Simulation summary

V_O defect in the interface region of a-Y2O3 on a-SiO2, 3.7 Å into the amorphous Y2O3 from interface 1, at a site bonded to 3 Y by HSE06 (remark: one site in one model; shallow levels aren't counted; a lower structure may be missing) => stable charge with the Fermi level at the VBM of amorphous Y2O3 2 e, stable charge with the Fermi level at the CBM of amorphous Y2O3 0.00 e
SiC in No. 216, H_i at the Si-terminated core of the 30° Shockley partial, Burgers vector 1/6⟨112⟩, line along ⟨110⟩, glide plane (111), core structure: glide set, with its core atoms paired along the line, one defect per 12.3 Å of line by r2SCAN => distance from H to its nearest atom (in the bulk, charge +1) 1.11 Å, Löwdin charge of H (in the bulk, charge +1) 0.27 e